Computed values

Within DFT (LDA), the 4-formula-unit SrTiO₃ perovskite supercell with 1 Ba substituted for Sr ((001) film clamped to the lattice of SrMoO3, space group Pm, pseudocubic axes a ≤ b) (remark: the same calculation in PBEsol on the r2SCAN+rVV10 structure missed its lab check; for one orientation of the dopants) is found to have an electronic dielectric constant along a of 6.06, an electronic dielectric constant ε_∞ along b of 6.06 and a cc component of the high-frequency dielectric tensor ε_∞ of 6.35.